* B impurity at the Sigma 11 (113) symmetric tilt boundary about [1-10] in fcc Ag, most stable site, one solute atom per 0.70 nm²: r2SCAN meta-GGA shortest B-Ag distance from the solute 2.27 Å, Bader charge of the B solute -0.13 e, Voronoi volume of the B solute 11.1 Å³
* •N≡Al2Ga dangling bond with an added F, near the interface of SiO2 on polar-face Al0.25Ga0.75N, 1.0 Å into the Al0.25Ga0.75N from interface 2, the N face, (000-1), of Al0.25Ga0.75N against SiO2: HISS (remark: one site in one model; the site was built around H, so may be tight; a lower structure may be missing; the passivant doesn't stay bonded at the defect; the defect moves or rebonds away from this site; not checked against measurements) binding energy (positive if bound) relative to a free F atom (charge -1 before and after) 1.92 eV, binding energy (positive if bound) relative to a free F atom (Fermi level at mid-gap of Al0.25Ga0.75N) 1.92 eV, binding energy (positive if bound) relative to a free F atom (Fermi level at the CBM of Al0.25Ga0.75N) 3.75 eV
* initially bare 4H-SiC(11-20), after adsorbing 22.4 O per nm², reaction H2O(g) → O(surface) + H2(g), 1.07 nm² cell: r²SCAN+rVV10 (remark: this method missed its lab check on metals; a lower structure may exist; a rebuilt layer, which a real surface needn't reach) mean reaction energy (from zero up to this coverage) -1.16 eV
* an O vacancy near the interface of GeO2 on Ge(001) (model 2), 1.5 Å into the Ge from interface 1, total charge 0, reaction: Ge-Ge + H2 → Ge-H + H-Ge: r²SCAN + harmonic transition-state theory (remark: one path at one site in one model; the products have a lower arrangement; only H's modes are counted; no tunnelling; not checked against measurements) kinetic isotope effect on the reverse rate, hydrogen over deuterium (at 125 °C) 2.3, kinetic isotope effect on the reverse rate, hydrogen over deuterium (at 400 °C) 1.8
* Pt(CH3)2(CO)2(g) + 1/2 CH3OH(g) → Pt(s) + 5/2 CO(g) + 2 CH4(g): r²SCAN+rVV10//rev-vdW-DF2 (remark: this method missed its lab check, putting depositions too far uphill) electronic reaction energy 0.03 eV, reaction free energy with each gas at 1 bar (200 °C) -1.92 eV, reaction free energy with each gas at 1 bar (300 °C) -2.29 eV, reaction free energy with each gas at 1 bar (400 °C) -2.65 eV
* gaseous Co(OH)2, name: dihydroxocobalt: binary-encounter-Bethe (BEB) theory on Hartree-Fock orbitals with an ωB97M-V threshold (remark: not checked against measurements) total electron-impact ionization cross section at 10 eV 0.00270 Å², total electron-impact ionization cross section at 12 eV 0.0499 Å²
* reaction Al(CH3CH(CH2)CH3)2(acac)* → Al(CH3CH(CH2)CH3)(acac)* + CH3CH(CH2)CH3* on Al/Cu-terminated η2-CuAl(001) (axes b < c < a), acac: acetylacetonate: harmonic transition-state theory on RPBE//rev-vdW-DF2 log10 of the forward rate constant in s⁻¹ (200 °C) 7.0, log10 of the forward rate constant in s⁻¹ (300 °C) 8.0, log10 of the forward rate constant in s⁻¹ (400 °C) 8.7, log10 of the backward rate constant in s⁻¹ (300 °C, per site at unit coverages) 1.2, log10 of the reaction probability per collision from the gas (300 °C) -11.7
* first transition state in the aqueous cleavage of the W-N bond of WO2(OH)-NHWO2OH (a cluster model of the oxidised surface of a nitride of W) by HO2⁻ (keeping its O-O bond), 3 further explicit waters, etchant at 1 mol/L, a path on which the metal first binds the new group; at this point: W-O forms: ωB97M-V/SMD//B3LYP-D4 W-N Wiberg bond order (bond to the leaving group) 0.68, intrinsic atomic orbital charge on the central W 2.02 e, intrinsic atomic orbital charge on the leaving N -0.97 e, W-O Wiberg bond order (forming bond) 0.06
* magnesium oxide (MgO), pair made of a substitutional gallium impurity at the magnesium site and a substitutional gallium impurity at the magnesium site (Ga_Mg–Ga_Mg), in its lowest form at each charge: HSE06 hybrid DFT (remark: the pair may not be bound; not checked against measurements) lowest principal value of the elastic dipole (positive if it expands the crystal) (charge +2, Fermi level at the valence band top) 0.0 eV, middle principal value of the elastic dipole (positive if it expands the crystal) (charge +2, Fermi level at the valence band top) 0.2 eV, highest principal value of the elastic dipole (positive if it expands the crystal) (charge +2, Fermi level at the valence band top) 0.8 eV
* antipolar orthorhombic (Pbca) Hf0.5Zr0.5O2 with Ba on 6.25% of the cation sites and compensating vacancies on 3.12% of the O sites, clamped to the polar phase's (111) plane at 0% biaxial strain, in its own lowest orientation, one quasi-random Hf15Zr15Ba2O62 cell: r²SCAN+rVV10 (remark: not checked against measurements) calculated band gap (counting any defect levels) 4.37 eV
* gaseous YCp2(SiH3), name: bis(cyclopentadienyl)(silyl)yttrium: binary-encounter-Bethe (BEB) theory on G0W0 levels//ωB97X-D3(BJ) (remark: not checked against measurements) electron-impact ionization rate coefficient (Maxwellian electrons, kT = 2 eV) 1.9e-15 m³/s, electron-impact ionization rate coefficient (Maxwellian electrons, kT = 3 eV) 1.2e-14 m³/s, electron-impact ionization rate coefficient (Maxwellian electrons, kT = 5 eV) 6.2e-14 m³/s, electron-impact ionization rate coefficient (Maxwellian electrons, kT = 10 eV) 2.7e-13 m³/s
* Cl-covered monoclinic HfO2(-111), 9.2 Cl atoms/nm², reaction Hf(CH3COO)3* + Cl* → Hf vacancy + HfCl(CH3COO)3(g) at a top Hf atom (originally bonded to 4 O and 3 Cl), 1.31 nm² cell: HSE06-D3(BJ)//r²SCAN+rVV10 (remark: not checked against measurements; includes the strain of a crowded layer; may include a rearrangement of the surface) desorption energy of the etch product 3.67 eV